Calculated properties

crystal  space group  case  functional  remark  result
SnPtSe₄  P2/m  2D form, 2 ML  PBE+D3(BJ)  -  ionization potential 5.3 eV
IrCo  R3̄m  (112̄0) surface plane, 9.2-Å-thick slab  LDA  -  density of states within about 0.2 eV of the Fermi level 1.548 states/eV per atom; spin polarisation near the Fermi level -9.58 %; largest spin moment on one atom 1.510 μB
Hg₄SeS₃  P4̄3m  -  LDA  -  volume 26 Å³ per atom
Ga₃AlN₃P  P3m1  silicon on the gallium site (Si_Ga) (site 1 of 3), 8.33% Si doping  PBEsol  -  lattice constant a 3.315 Å; lattice constant c 11.04 Å; mean distance from the doped site to its 3 nearest neighbours 1.839 Å; change in volume per atom -0.486 %
Au2AgSn  Cmcm  (001) surface, 9.8 Å film  PBEsol  -  mean distance to the nearest neighbour 2.889 Å; distance between the film's outermost nuclei 7.368 Å; shortest distance between two atoms 2.872 Å
Ru₂PtNi₂Al₅  P4/mmm  -  r2SCAN  -  density of states within about 0.2 eV of the Fermi level 0.392 states/eV per atom
L11 NiCu  -  (112̄0) surface plane, 3.7-Å-thick slab  LDA  doubtful: it includes the strain energy of another functional's geometry  surface energy 2.6 J/m²
Ga₂BAsSb₂  Imm2  -  PBE+D3(BJ)  -  density of states within about 0.2 eV of the Fermi level 0.078 states/eV per atom